{"compound": "MnPtS4", "space_group": "P2/m, No. 10", "method": "rev-vdW-DF2", "remark": "doubtful: it relaxed to a cell whose proportions differ from the given one's by over 8%", "compression modulus [GPa]": 46}
{"compound": "Cu2HgGeTe4", "space_group": "Pmn2_1, No. 31", "method": "PET-OMAD-S+D3(BJ) (machine-learned potential)", "compression modulus [GPa]": 57}
{"compound": "Cd2SnPbPAs3", "space_group": "P1", "method": "DFT-r2SCAN", "compression modulus [GPa]": 54}
{"compound": "GaPTe2Se2", "space_group": "P1, No. 1", "method": "DFT-HSE06", "compression modulus [GPa]": 17}
{"compound": "BaCuTeO6", "space_group": "P312", "method": "SevenNet-0 (machine-learned potential)", "compression modulus [GPa]": 77}
{"compound": "RbAlF2Cl2", "space_group": "P4/mmm, No. 123", "method": "DFT-PBEsol", "compression modulus [GPa]": 55}
{"compound": "YIr3AlB", "space_group": "P6_3/mmc, No. 194", "method": "DFT-HSE06", "compression modulus [GPa]": 219}
{"compound": "Ga5Al2N5AsP", "space_group": "Cm", "method": "PET-MAD-S 1.6 (machine-learned potential)", "compression modulus [GPa]": 144}
{"compound": "VIr8Ni2", "space_group": "C2/m", "method": "PET-OMat-S (machine-learned potential)", "compression modulus [GPa]": 301}
{"compound": "ordered Al0.5Ga1.5S3", "space_group": "Cm, No. 8", "method": "DFT-PBEsol", "compression modulus [GPa]": 30}
{"compound": "Sc4P3Te", "space_group": "P6_3/mmc, No. 194", "method": "DFT-PBEsol", "compression modulus [GPa]": 95}
{"compound": "Ti5Ru3", "space_group": "P4/mmm, No. 123", "method": "DFT-PBEsol", "compression modulus [GPa]": 192}
{"compound": "Ra2YMoO6", "space_group": "Fm-3m", "method": "PET-MAD-S 1.6 (machine-learned potential)", "compression modulus [GPa]": 119}
{"compound": "Sr2La6Li3Mg", "space_group": "I4mm, No. 107", "method": "PET-OMat-S (machine-learned potential)", "compression modulus [GPa]": 21}
{"compound": "Sc8AlIn3Se4", "space_group": "R-3m", "method": "SevenNet-l3i5 (machine-learned potential)", "compression modulus [GPa]": 80}
{"compound": "RuCo2Ni2Si10", "space_group": "I4/mmm", "method": "MACE-MPA-0 (machine-learned potential)", "compression modulus [GPa]": 182}
{"compound": "ordered GaTe0.25Se0.5S0.25", "space_group": "Pm, No. 6", "method": "PET-OMAD-S+D3(BJ) (machine-learned potential)", "compression modulus [GPa]": 37}
{"compound": "NbVInC", "space_group": "P-3m1, No. 164", "method": "DFT-HSE06", "compression modulus [GPa]": 164}
{"compound": "MgSc2Se4", "space_group": "P-42m", "method": "SevenNet-0 (machine-learned potential)", "compression modulus [GPa]": 31}
{"compound": "Mg5Zn7Ge6O24", "space_group": "P1, No. 1", "method": "SevenNet-l3i5 (machine-learned potential)", "compression modulus [GPa]": 104}
{"compound": "Ca12Sn3SiO4", "space_group": "P4/mmm", "method": "MACE-MPA-0 (machine-learned potential)", "compression modulus [GPa]": 60}
{"compound": "ordered Mg0.2Cd0.6Hg0.2O", "space_group": "Cm, No. 8", "method": "MACE-MPA-0 (machine-learned potential)", "compression modulus [GPa]": 116}
{"compound": "W6Mo3Cr3C2N10", "space_group": "Cm", "method": "PET-OMat-S (machine-learned potential)", "compression modulus [GPa]": 347}
{"compound": "Y2AuCuSi2", "space_group": "P-6m2", "method": "DFT-PBEsol", "compression modulus [GPa]": 105}